r²SCAN run on YIr2Ga2 (I4/mmm) finished: colour CIELAB (L*) = 77, colour CIELAB (a*) = -3, colour CIELAB (b*) = 6, colour CIELAB (C*) = 7
r²SCAN run on CaYPd4 (F-43m) finished: field gradient Vzz (Ca) = 0.00 ×10²¹ V/m², field gradient Vzz (Y) = 0.00 ×10²¹ V/m², field gradient Vzz (Pd) = -10.4 ×10²¹ V/m², field gradient's asymmetry (Pd) = 0.00, quadrupole coupling size (Pd) = 167 MHz, highest NQR line (Pd) = 50.0 MHz